Calculated properties

According to r2SCAN+rVV10, Zr3SnO8 [No. 148] (remark: doubtful: the cell and its end members may not have kept one structure) has an energy of mixing from SnO2 and ZrO2 in the Pa-3 structure of 83.91 meV/atom.